1. monoclinic VK₂I₅ in C2: DFT-HSE06 max abs(m) in V atomic spheres 1.97 Bohr magnetons
2. Rb4P3 in Cmcm: DFT-HSE06 max abs(m) in P atomic spheres 0.14 Bohr magnetons